formula, space group, theory, hole mass (harmonic mean over directions) [m_e]
PbHg2ZnS4, No. 160, mBEEF, 0.392
YTaN2O, No. 26, r2SCAN, 0.909